Computed values

RuK$_3$O$_3$ (No. 63) by r²SCAN => net moment 0.00 μB per atom
RbCu3F6 (C2) by r²SCAN => net moment 0.20 μB per atom
Ga$_4$YLa$_2$ (No. 71) by r²SCAN => net moment 0.13 μB per atom
AgNi$_4$Sc (No. 216) by r²SCAN => net moment 0.21 μB per atom
V3Cr7 (C2/m) by r²SCAN => net moment 0.18 μB per atom
Rh$_5$NiMn$_6$ (No. 71) by r²SCAN => net moment 2.14 μB per atom
Ga$_2$MnSc$_6$ (No. 189) by r²SCAN => net moment 0.04 μB per atom
Gd$_2$GeO$_5$ (No. 15) by r²SCAN => net moment 0.00 μB per atom
Pd$_9$RhTi$_2$ (No. 123) by r²SCAN => net moment 0.00 μB per atom
PuPdCuO$_6$ (No. 2) by r2SCAN+U => net moment 0.22 μB per atom
PdRhCo (No. 156) by r²SCAN => net moment 1.09 μB per atom
AlAgKF$_6$ (No. 5) by r²SCAN => net moment 0.11 μB per atom
MnSr$_2$Te$_2$F$_2$ (No. 115) by r²SCAN => net moment 0.00 μB per atom
NiLa$_2$Sb (No. 62) by r2SCAN+rVV10 => net moment 0.00 μB per atom
MoCrMn4 (F-43m) by r²SCAN => net moment 0.00 μB per atom
Ni3Rh2Pt4 (C2/m) by r²SCAN => net moment 0.65 μB per atom
ThCr$_2$NaO$_8$ (No. 119) by r2SCAN+U => net moment 0.00 μB per atom
Ni$_3$Se$_4$O$_{10}$Cl$_2$ (No. 12) by r2SCAN+U => net moment 0.11 μB per atom
Mn$_3$O$_4$F$_2$ (No. 12) by r2SCAN+U => net moment 0.78 μB per atom
AlPd$_9$V$_2$ (No. 123) by r²SCAN => net moment 0.00 μB per atom
MnNbLaGe$_2$ (No. 119) by r²SCAN => net moment 0.55 μB per atom
CeK$_3$Br$_6$ (No. 14) by r2SCAN+U => net moment 0.10 μB per atom
CuCrN$_4$H$_{12}$O$_4$ (No. 15) by r2SCAN+rVV10 => net moment 0.00 μB per atom
Ru$_5$CrV$_4$ (No. 123) by r²SCAN => net moment 0.11 μB per atom